Computed values

Compound; Space group; Case; Method; Specific surface energy [J/m²]
ScAlO₃ (scandium aluminate); R-3; (11-20) surface plane, t_film = 7.6 Å; rigid-ion Morse (force field); 2.05
CoPd(001) surface; Fd-3m; t_film = 7.5 Å; DFT (PBE); 1.66